Computed values

gaseous Al(AsH3) (name: (arsine)aluminium) was studied in binary-encounter-Bethe (BEB) theory on G0W0 levels//ωB97X-D3(BJ) (remark: not checked against measurements), where its total cross section for ionization by electron impact at 8 eV equals 1.29 Å², its total cross section for ionization by electron impact at 10 eV equals 2.52 Å², its total cross section for ionization by electron impact at 12 eV equals 3.70 Å², its total cross section for ionization by electron impact at 15 eV equals 5.51 Å², its total cross section for ionization by electron impact at 20 eV equals 7.96 Å² and its total cross section for ionization by electron impact at 30 eV equals 10.3 Å².
Within binary-encounter-Bethe (BEB) theory on G0W0 levels//ωB97X-D3(BJ), gaseous Nb(NtBu)Cl (name: (tert-butylimido)chloroniobium) (remark: not checked against measurements) is found to have a total cross section for ionization by electron impact at 8 eV of 0.196 Å², a total cross section for ionization by electron impact at 10 eV of 0.831 Å², a total cross section for ionization by electron impact at 12 eV of 1.97 Å², a total cross section for ionization by electron impact at 15 eV of 5.03 Å², a total cross section for ionization by electron impact at 20 eV of 10.5 Å² and a total cross section for ionization by electron impact at 30 eV of 17.6 Å².
gaseous VH(vinyl)3 (name: hydridotrivinylvanadium) was studied in binary-encounter-Bethe (BEB) theory on Hartree-Fock orbitals with an ωB97M-V threshold (remark: not checked against measurements), where its total cross section for ionization by electron impact at 8 eV equals 0.0542 Å², its total cross section for ionization by electron impact at 10 eV equals 0.226 Å², its total cross section for ionization by electron impact at 12 eV equals 1.17 Å², its total cross section for ionization by electron impact at 15 eV equals 3.44 Å², its total cross section for ionization by electron impact at 20 eV equals 7.26 Å² and its total cross section for ionization by electron impact at 30 eV equals 13.0 Å².
gaseous Mo(vtms)(CO)5 (name: pentacarbonyl(vinyltrimethylsilane)molybdenum) was studied in binary-encounter-Bethe (BEB) theory on G0W0 levels//ωB97X-D3(BJ) (remark: not checked against measurements), where its total cross section for ionization by electron impact at 8 eV equals 0.0588 Å², its total cross section for ionization by electron impact at 10 eV equals 1.15 Å², its total cross section for ionization by electron impact at 12 eV equals 2.60 Å², its total cross section for ionization by electron impact at 15 eV equals 5.71 Å², its total cross section for ionization by electron impact at 20 eV equals 13.9 Å² and its total cross section for ionization by electron impact at 30 eV equals 26.4 Å².
Within binary-encounter-Bethe (BEB) theory on G0W0 levels//ωB97X-D3(BJ), gaseous Al(SiH3)2 (name: bis(silyl)aluminium) (remark: not checked against measurements) is found to have a total cross section for ionization by electron impact at 8 eV of 0.121 Å², a total cross section for ionization by electron impact at 10 eV of 0.763 Å², a total cross section for ionization by electron impact at 12 eV of 1.66 Å², a total cross section for ionization by electron impact at 15 eV of 4.18 Å², a total cross section for ionization by electron impact at 20 eV of 7.91 Å² and a total cross section for ionization by electron impact at 30 eV of 12.1 Å².
gaseous RhCp(CO)(SMe2) (name: carbonyl(cyclopentadienyl)(dimethyl sulfide)rhodium) was studied in binary-encounter-Bethe (BEB) theory on G0W0 levels//ωB97X-D3(BJ) (remark: not checked against measurements), where its total cross section for ionization by electron impact at 8 eV equals 0.469 Å², its total cross section for ionization by electron impact at 10 eV equals 1.94 Å², its total cross section for ionization by electron impact at 12 eV equals 3.89 Å², its total cross section for ionization by electron impact at 15 eV equals 7.42 Å², its total cross section for ionization by electron impact at 20 eV equals 14.5 Å² and its total cross section for ionization by electron impact at 30 eV equals 24.4 Å².
Within binary-encounter-Bethe (BEB) theory on G0W0 levels//ωB97X-D3(BJ), gaseous MnCp(CO)(OH2) (name: aqua(carbonyl)(cyclopentadienyl)manganese) (remark: not checked against measurements; a ground state's spin is unsure) is found to have a total cross section for ionization by electron impact at 8 eV of 0.363 Å², a total cross section for ionization by electron impact at 10 eV of 1.20 Å², a total cross section for ionization by electron impact at 12 eV of 2.25 Å², a total cross section for ionization by electron impact at 15 eV of 4.32 Å², a total cross section for ionization by electron impact at 20 eV of 8.64 Å² and a total cross section for ionization by electron impact at 30 eV of 15.2 Å².
gaseous MoCp(OH) (name: (cyclopentadienyl)(hydroxo)molybdenum) was studied in binary-encounter-Bethe (BEB) theory on G0W0 levels//ωB97X-D3(BJ) (remark: not checked against measurements), where its total cross section for ionization by electron impact at 8 eV equals 0.703 Å², its total cross section for ionization by electron impact at 10 eV equals 1.88 Å², its total cross section for ionization by electron impact at 12 eV equals 3.36 Å², its total cross section for ionization by electron impact at 15 eV equals 5.99 Å², its total cross section for ionization by electron impact at 20 eV equals 10.3 Å² and its total cross section for ionization by electron impact at 30 eV equals 16.2 Å².
gaseous CoCp(SMe2) (name: (cyclopentadienyl)(dimethyl sulfide)cobalt) was studied in binary-encounter-Bethe (BEB) theory on G0W0 levels//ωB97X-D3(BJ) (remark: not checked against measurements), where its total cross section for ionization by electron impact at 8 eV equals 0.522 Å², its total cross section for ionization by electron impact at 10 eV equals 1.65 Å², its total cross section for ionization by electron impact at 12 eV equals 2.96 Å², its total cross section for ionization by electron impact at 15 eV equals 5.80 Å², its total cross section for ionization by electron impact at 20 eV equals 11.3 Å² and its total cross section for ionization by electron impact at 30 eV equals 19.5 Å².
gaseous Sn(MeCp)2 (name: bis(methylcyclopentadienyl)tin) was studied in binary-encounter-Bethe (BEB) theory on Hartree-Fock orbitals with an ωB97M-V threshold (remark: not checked against measurements), where its total cross section for ionization by electron impact at 8 eV equals 0.161 Å², its total cross section for ionization by electron impact at 10 eV equals 1.80 Å², its total cross section for ionization by electron impact at 12 eV equals 4.00 Å², its total cross section for ionization by electron impact at 15 eV equals 7.12 Å², its total cross section for ionization by electron impact at 20 eV equals 13.6 Å² and its total cross section for ionization by electron impact at 30 eV equals 23.1 Å².
gaseous Ni(CO)(CNMe) (name: carbonyl(methyl isocyanide)nickel) was studied in binary-encounter-Bethe (BEB) theory on G0W0 levels//ωB97X-D3(BJ) (remark: not checked against measurements), where its total cross section for ionization by electron impact at 8 eV equals 0.546 Å², its total cross section for ionization by electron impact at 10 eV equals 1.34 Å², its total cross section for ionization by electron impact at 12 eV equals 2.03 Å², its total cross section for ionization by electron impact at 15 eV equals 3.18 Å², its total cross section for ionization by electron impact at 20 eV equals 5.84 Å² and its total cross section for ionization by electron impact at 30 eV equals 10.0 Å².
Within binary-encounter-Bethe (BEB) theory on G0W0 levels//ωB97X-D3(BJ), gaseous Ta(NtBu) (name: (tert-butylimido)tantalum) (remark: not checked against measurements) is found to have a total cross section for ionization by electron impact at 8 eV of 0.612 Å², a total cross section for ionization by electron impact at 10 eV of 1.90 Å², a total cross section for ionization by electron impact at 12 eV of 3.38 Å², a total cross section for ionization by electron impact at 15 eV of 6.06 Å², a total cross section for ionization by electron impact at 20 eV of 10.7 Å² and a total cross section for ionization by electron impact at 30 eV of 16.5 Å².
gaseous Ir(OAc) (name: (acetato)iridium) was studied in binary-encounter-Bethe (BEB) theory on G0W0 levels//ωB97X-D3(BJ) (remark: not checked against measurements; a ground state's spin is unsure), where its total cross section for ionization by electron impact at 8 eV equals 0.00579 Å², its total cross section for ionization by electron impact at 10 eV equals 0.672 Å², its total cross section for ionization by electron impact at 12 eV equals 1.74 Å², its total cross section for ionization by electron impact at 15 eV equals 3.66 Å², its total cross section for ionization by electron impact at 20 eV equals 6.96 Å² and its total cross section for ionization by electron impact at 30 eV equals 11.5 Å².
Within binary-encounter-Bethe (BEB) theory on G0W0 levels//ωB97X-D3(BJ), gaseous Nb(OEt) (name: ethoxoniobium) (remark: not checked against measurements) is found to have a total cross section for ionization by electron impact at 8 eV of 0.704 Å², a total cross section for ionization by electron impact at 10 eV of 1.92 Å², a total cross section for ionization by electron impact at 12 eV of 3.16 Å², a total cross section for ionization by electron impact at 15 eV of 5.04 Å², a total cross section for ionization by electron impact at 20 eV of 8.08 Å² and a total cross section for ionization by electron impact at 30 eV of 11.9 Å².
gaseous Te(NMe2)2 (name: bis(dimethylamido)tellurium) was studied in binary-encounter-Bethe (BEB) theory on G0W0 levels//ωB97X-D3(BJ) (remark: not checked against measurements), where its total cross section for ionization by electron impact at 8 eV equals 0.0439 Å², its total cross section for ionization by electron impact at 10 eV equals 1.17 Å², its total cross section for ionization by electron impact at 12 eV equals 2.54 Å², its total cross section for ionization by electron impact at 15 eV equals 4.96 Å², its total cross section for ionization by electron impact at 20 eV equals 10.0 Å² and its total cross section for ionization by electron impact at 30 eV equals 17.0 Å².
gaseous SePh2 (name: diphenylselenium) was studied in binary-encounter-Bethe (BEB) theory on G0W0 levels//ωB97X-D3(BJ) (remark: not checked against measurements), where its total cross section for ionization by electron impact at 8 eV equals 0.0578 Å², its total cross section for ionization by electron impact at 10 eV equals 0.967 Å², its total cross section for ionization by electron impact at 12 eV equals 2.92 Å², its total cross section for ionization by electron impact at 15 eV equals 6.80 Å², its total cross section for ionization by electron impact at 20 eV equals 13.8 Å² and its total cross section for ionization by electron impact at 30 eV equals 23.9 Å².
gaseous SiMe2(OSiH3) (name: dimethyl(siloxo)silicon) was studied in binary-encounter-Bethe (BEB) theory on G0W0 levels//ωB97X-D3(BJ) (remark: not checked against measurements), where its total cross section for ionization by electron impact at 8 eV equals 0.0368 Å², its total cross section for ionization by electron impact at 10 eV equals 0.338 Å², its total cross section for ionization by electron impact at 12 eV equals 0.726 Å², its total cross section for ionization by electron impact at 15 eV equals 2.25 Å², its total cross section for ionization by electron impact at 20 eV equals 5.98 Å² and its total cross section for ionization by electron impact at 30 eV equals 11.1 Å².
Within binary-encounter-Bethe (BEB) theory on G0W0 levels//ωB97X-D3(BJ), gaseous AlCl(NH3) (name: amminechloroaluminium) (remark: not checked against measurements) is found to have a total cross section for ionization by electron impact at 8 eV of 0.102 Å², a total cross section for ionization by electron impact at 10 eV of 0.900 Å², a total cross section for ionization by electron impact at 12 eV of 1.84 Å², a total cross section for ionization by electron impact at 15 eV of 3.61 Å², a total cross section for ionization by electron impact at 20 eV of 6.06 Å² and a total cross section for ionization by electron impact at 30 eV of 9.04 Å².
Within binary-encounter-Bethe (BEB) theory on G0W0 levels//ωB97X-D3(BJ), gaseous Zn(NHtBu) (name: (tert-butylamido)zinc) (remark: not checked against measurements) is found to have a total cross section for ionization by electron impact at 8 eV of 0.0484 Å², a total cross section for ionization by electron impact at 10 eV of 0.599 Å², a total cross section for ionization by electron impact at 12 eV of 1.24 Å², a total cross section for ionization by electron impact at 15 eV of 3.06 Å², a total cross section for ionization by electron impact at 20 eV of 6.77 Å² and a total cross section for ionization by electron impact at 30 eV of 12.1 Å².
Within binary-encounter-Bethe (BEB) theory on G0W0 levels//ωB97X-D3(BJ), gaseous TiCp(OMe) (name: (cyclopentadienyl)(methoxo)titanium) (remark: not checked against measurements) is found to have a total cross section for ionization by electron impact at 8 eV of 0.304 Å², a total cross section for ionization by electron impact at 10 eV of 0.994 Å², a total cross section for ionization by electron impact at 12 eV of 2.31 Å², a total cross section for ionization by electron impact at 15 eV of 4.58 Å², a total cross section for ionization by electron impact at 20 eV of 9.05 Å² and a total cross section for ionization by electron impact at 30 eV of 15.4 Å².
gaseous W(OMe)2 (name: dimethoxotungsten) was studied in binary-encounter-Bethe (BEB) theory on G0W0 levels//ωB97X-D3(BJ) (remark: not checked against measurements; a ground state's spin is unsure), where its total cross section for ionization by electron impact at 8 eV equals 0.599 Å², its total cross section for ionization by electron impact at 10 eV equals 1.80 Å², its total cross section for ionization by electron impact at 12 eV equals 2.93 Å², its total cross section for ionization by electron impact at 15 eV equals 4.89 Å², its total cross section for ionization by electron impact at 20 eV equals 8.17 Å² and its total cross section for ionization by electron impact at 30 eV equals 12.6 Å².
Within binary-encounter-Bethe (BEB) theory on G0W0 levels//ωB97X-D3(BJ), gaseous IrCp(N2) (name: (cyclopentadienyl)(dinitrogen)iridium) (remark: not checked against measurements) is found to have a total cross section for ionization by electron impact at 8 eV of 0.359 Å², a total cross section for ionization by electron impact at 10 eV of 1.67 Å², a total cross section for ionization by electron impact at 12 eV of 3.36 Å², a total cross section for ionization by electron impact at 15 eV of 5.95 Å², a total cross section for ionization by electron impact at 20 eV of 10.6 Å² and a total cross section for ionization by electron impact at 30 eV of 17.2 Å².
gaseous Hf(iPr)(NMe2)3 (name: tris(dimethylamido)(isopropyl)hafnium) was studied in binary-encounter-Bethe (BEB) theory on G0W0 levels//ωB97X-D3(BJ) (remark: not checked against measurements), where its total cross section for ionization by electron impact at 8 eV equals 0.0297 Å², its total cross section for ionization by electron impact at 10 eV equals 1.36 Å², its total cross section for ionization by electron impact at 12 eV equals 3.17 Å², its total cross section for ionization by electron impact at 15 eV equals 7.34 Å², its total cross section for ionization by electron impact at 20 eV equals 16.5 Å² and its total cross section for ionization by electron impact at 30 eV equals 29.4 Å².
gaseous Ge(vinyl) (name: vinylgermanium) was studied in binary-encounter-Bethe (BEB) theory on G0W0 levels//ωB97X-D3(BJ) (remark: not checked against measurements), where its total cross section for ionization by electron impact at 8 eV equals 0.257 Å², its total cross section for ionization by electron impact at 10 eV equals 0.817 Å², its total cross section for ionization by electron impact at 12 eV equals 1.75 Å², its total cross section for ionization by electron impact at 15 eV equals 3.11 Å², its total cross section for ionization by electron impact at 20 eV equals 5.27 Å² and its total cross section for ionization by electron impact at 30 eV equals 7.99 Å².